Computed values

With LDA (VWN), we obtain for ZrSiC₂ (No. 156) (at 2.5 gigapascals) a calculated energy gap of 0.8 eV.
With HSE, we obtain for Cs3KAuI2Cl (Pm) a calculated energy gap of 3.9 eV.
With HSE, we obtain for TaMoN₂ (No. 36) a calculated energy gap of 0.0 eV.
Calculations on Ni₅AuSn₂ (No. 38) with GGA-PBEsol yield a calculated energy gap of 0.0 eV.